Al3Sr2Ge (Pmm2)
functional: HSE06
lowest Γ-point phonon frequency excluding acoustic modes (imaginary reported as negative): 87.18 cm-1

GeSb2Se4 (R-3m), -2.25% uniaxial strain along [0001]
functional: r2SCAN+rVV10
unit-cell edge length a: 4.026 Å
lattice parameter c: 37.90 Å
volumetric mass density: 5.919 g cm⁻³
mean nearest-neighbour distance: 2.793 Å
min. Se–1NN distance: 2.784 Å
longest center-to-vertex distance in the Se coordination polyhedron: 2.989 Å

PdAuAgGa (I-4m2)
functional: optPBE-vdW
density of states N(E) averaged over approximately E_F ± 0.2 eV: 0.400 states/eV per atom
average electron speed at the Fermi level: 7.538 10⁵ m/s

Al3AgAs2Se2 (P-4m2)
functional: PBEsol
average volume per atom: 24 Å³ per atom